| compound | space group | functional | result | measured |
|---|---|---|---|---|
| disilver monofluoride (Ag2F) | I4/mmm | r2SCAN+rVV10 | formation enthalpy -0.82 eV/atom | Ag2F (P-3m1): formation enthalpy = -50.3 kcal/mol |
| Sr7ClF13 | P3 | DFT-r2SCAN | electronic contribution to the dielectric constant 2.35; lowest zone-center optical phonon frequency 61 cm-1; highest Γ-point phonon frequency including LO–TO splitting 409 cm-1; mean polar phonon frequency 143 cm-1 | - |
| Cs2TlSbI6 | Fm-3m | DFT-HSE06 | theoretical Eg^dir 1.38 eV; mass per unit volume 4.39 g/cm³; energy relative to competing phases 24 meV per atom | - |
| LiAl(BF4)F3 | R3 | r2SCAN+rVV10 | mean atomic volume 13.0 Å^3/atom | - |
| cesium indium antimonide CsInSb | P4/nmm | r2SCAN+rVV10 | mean atomic volume 39.6 Å^3/atom | - |
| VCr2C2 | Cmcm | r2SCAN, from the Fermi surface | ⟨ωp⟩ 2.58 eV | - |
| oxonium nitrate ((H3O)NO3) | R3 | r2SCAN+D4 | theoretical Eg 4.29 eV | - |
| potassium tetraoxorhenate(VII) (KReO4) | I41/amd | DFT-r2SCAN | static k value 4.1 | - |